PBE0-D3(BJ) predicts that gaseous MgI has a Mg-I bond length (central atom to ligand) of 2.589 Å, a q(Mg) of the central atom, IAO of 0.81 e and a q(Mg) of the central atom from Bader analysis of 0.82 e.
ωB97X-D3(BJ) gives gaseous MgI(OH)⁺ (doublet, cation of: hydroxoiodomagnesium) a Mg–I distance of 2.726 Å, a Mg–O distance of 1.718 Å and a θ_I-Mg-O of 179 deg.
ωB97X-D3(BJ) gives gaseous MgI2 (name: magnesium diiodide) a distance from the magnesium centre to a ligand iodine atom of 2.503 Å and a bond angle ∠(I–Mg–I) of 180 deg.
ωB97X-D3(BJ) gives gaseous MgI(NH2) (name: amidoiodomagnesium) a Mg–I distance of 2.516 Å, a Mg–N distance of 1.879 Å and a θ_I-Mg-N of 180 deg.
ωB97X-D3(BJ) predicts that gaseous MgI2⁻ (doublet, anion of: magnesium diiodide) has a distance from the magnesium centre to a ligand iodine atom of 2.672 Å and a bond angle ∠(I–Mg–I) of 115 deg.